Simulation summary

Cd-doped ZnO (P63mc, 2.78% of Zn sites substituted, 1.2×10²¹ cm⁻³), neutral dopants in a periodic supercell, lattice constants fixed at the undoped r2SCAN values, 3m site symmetry | r²SCAN (remark: not checked against measurements) | mean nearest-neighbor distance of Cd 2.156 Å | shortest nearest-neighbor distance of Cd 2.151 Å | longest nearest-neighbor distance of Cd 2.171 Å | displacement of Cd from the lattice site 0.01 Å | mean nearest-neighbor distance of the replaced atom in the undoped host 1.973 Å
InAs:Cd (F-43m, N_Cd = 2.8×10²⁰ cm⁻³, 1.56% of In sites), periodic supercell, dopant charge state q = 0, undoped r2SCAN+rVV10 cell parameters, site point group -43m | r²SCAN (remark: not checked against measurements) | mean nearest-neighbor distance of Cd 2.620 Å | displacement of Cd from the lattice site 0.00 Å | mean nearest-neighbor distance of the replaced atom in the undoped host 2.634 Å
GaAs:Cd (F-43m, N_Cd = 3.4×10²⁰ cm⁻³, 1.56% of Ga sites), neutral dopants in a periodic supercell, lattice constants fixed at the undoped r2SCAN values, -43m site symmetry | r²SCAN (remark: not checked against measurements) | mean nearest-neighbor distance of Cd 2.570 Å | displacement of Cd from the lattice site 0.00 Å | mean nearest-neighbor distance of the replaced atom in the undoped host 2.454 Å